Simulation summary

| formula | space group | case | theory | average volume per atom [Å³/atom] |
|---|---|---|---|---|
| SiSn | Imm2 | -1.2% biaxial strain in the (001) plane | GFN1-xTB (tight binding) | 26.8 |